First-principles data

RPBE gives Mg impurity at the fcc Cu Σ9 (221)[1-10] symmetric tilt GB (1.3 at/nm² of solute) (remark: the same calculation in r2SCAN missed its lab check) a most negative segregation energy among the sites, from the most stable site in bulk Cu (negative = attractive) of -0.27 eV.